Calculated properties

formula & space group & theory & result & lab value \\
\hline
As4 Sr3 & Fdd2 & r²SCAN+rVV10 & density 4.72 g/cm³; formation energy ΔE$_{cp}$ relative to the most competing phases -11 meV atom⁻¹; cohesion energy 3.75 eV per atom & - \\
B4 Ta2 Zr1 & Immm & r²SCAN & density 10.91 g/cm³; formation energy ΔE$_{cp}$ relative to the most competing phases 28 meV atom⁻¹; cohesion energy 7.56 eV per atom; density of states at the Fermi energy 0.14 per eV per atom & - \\
Al1 Pd1 Sc2 & P4/mmm & r²SCAN & density 4.97 g/cm³; formation energy ΔE$_{cp}$ relative to the most competing phases 15 meV atom⁻¹; density of states at the Fermi energy 0.41 per eV per atom & - \\
As3 Cd4 Rb1 & R$\bar{3}$m & r²SCAN+rVV10 & density 5.90 g/cm³; formation energy ΔE$_{cp}$ relative to the most competing phases -9 meV atom⁻¹; cohesion energy 2.25 eV per atom; density of states at the Fermi energy 0.01 per eV per atom & - \\
As1 Br1 Sr2 & R$\bar{3}$m & r²SCAN+rVV10 & density 4.21 g/cm³; formation energy ΔE$_{cp}$ relative to the most competing phases -37 meV atom⁻¹; cohesion energy 3.96 eV per atom & - \\
Mo1 Ta1 Te4 & Pmn2$_1$ & r²SCAN & density 8.11 g/cm³; formation energy ΔE$_{cp}$ relative to the most competing phases 9 meV atom⁻¹; cohesion energy 4.12 eV per atom; density of states at the Fermi energy 0.41 per eV per atom & - \\
Li3AsO4 & Pmn21 & r²SCAN & density 3.20 g/cm³; formation energy ΔE$_{cp}$ relative to the most competing phases -146 meV atom⁻¹; cohesion energy 4.46 eV per atom & density 3.07 g/cm³ (orthorhombic, 288 K) \\
FeB2 & Pnma & r²SCAN & density 6.07 g/cm³; formation energy ΔE$_{cp}$ relative to the most competing phases 40 meV atom⁻¹; cohesion energy 5.80 eV per atom & - \\
K2 N2 Si1 & Ibam & r²SCAN & density 2.71 g/cm³; formation energy ΔE$_{cp}$ relative to the most competing phases 6 meV atom⁻¹; cohesion energy 3.90 eV per atom & - \\
Ba5 Bi3 F1 & I4/mcm & r²SCAN+rVV10 & density 6.27 g/cm³; formation energy ΔE$_{cp}$ relative to the most competing phases -32 meV atom⁻¹; cohesion energy 3.90 eV per atom & - \\
Y3Te2Se2 & C2/m & r²SCAN & density 5.42 g/cm³; formation energy ΔE$_{cp}$ relative to the most competing phases 9 meV atom⁻¹; cohesion energy 5.06 eV per atom; density of states at the Fermi energy 0.28 per eV per atom & - \\
La1 Pt1 Si2 & Cmcm & r²SCAN & density 8.23 g/cm³; formation energy ΔE$_{cp}$ relative to the most competing phases -23 meV atom⁻¹; cohesion energy 5.84 eV per atom; density of states at the Fermi energy 0.33 per eV per atom & - \\